a-SiO2 with an OH site density of 4.1 sites/nm², reaction O-H* + AlMe2(OiPr) → O-AlMe(OiPr)* + CH4 (AlMe2(OiPr) = isopropoxodimethylaluminium) at a full inhibitor layer of (dimethylamino)trimethylsilane (bound by SiMe3(NMe2) + H* → SiC3H9* + C2H7N; 2.8 per nm²), less one molecule per cell,, 1.45 nm² cell, gas at 10 Pa
functional: transition-state theory on r2SCAN+rVV10
remark: not checked against measurements; an unconfirmed saddle; one patch of a glass that a learned potential made; the slab has a lower form; with estimated vibrations
log10 of the frequency factor for reaction of the adsorbed molecule in s⁻¹ at 250 °C: 13.1
log10 of the surface reaction rate constant relative to the adsorbed state, k in s⁻¹, T = 250 °C: 6.9